First-principles data

Sc3IrGa2AlGe2 (space group Amm2, No. 38)
functional: MS-PBEl
calculated VBM–CBM gap: 0.00 eV

La2GaTe (space group P4/mmm, No. 123)
functional: HSE06
DOS near E_F (about ±0.2 eV): 0.719 states/eV per atom
mean magnitude of the group velocity on the Fermi surface: 3.529 10⁵ m/s
elastic stiffness constant C11: 69.10 GPa
elastic stiffness constant C12: 76.79 GPa
elastic stiffness constant C13: 13.87 GPa
elastic stiffness constant C33: 133.8 GPa